DFT results

Calculations on the reaction Rh(EtCp)(chd)* → Rh(chd)* + (EtCp)* on Rh(111) precovered with 10.2 H per nm² (1.57 nm² cell, chd: 1,3-cyclohexadiene) with RPBE//rev-vdW-DF2 (remark: the clean surface's value is doubtful; DFT didn't follow the whole path; the saddle is mainly another motion than the bond's breaking) yield a transition-state destabilization relative to the clean surface, both energies referenced to the gas (positive = less stable) of 0.48 eV.

With rev-vdW-DF2, we obtain for the reaction Ru(cod)(CO)3* + O* → Ru(cyclo[CCH2CH2CHCHCH2CH2CH])(CO)3* + OH* on Ru(0001) precovered with 7.5 O per nm² (1.59 nm² cell, cod: 1,5-cyclooctadiene) (remark: this method missed its lab check on clean surfaces' barriers; the clean surface's cell may differ in width; the clean surface's value is doubtful) a transition-state destabilization relative to the clean surface, both energies referenced to the gas (positive = less stable) of 1.68 eV.

With rev-vdW-DF2, we obtain for the elementary step Mo(acac)3* → Mo(CH3C(O)CC(CH3)O)(acac)2* + H* on Mo(110) with 11.4 Si nm⁻² preadsorbed (1.75 nm² cell, acac: acetylacetonate) (remark: this method missed its lab check on clean surfaces' barriers; the clean surface was searched harder than the layer; it binds differently on the clean surface) a transition-state destabilization relative to the clean surface, both energies referenced to the gas (positive = less stable) of 5.30 eV.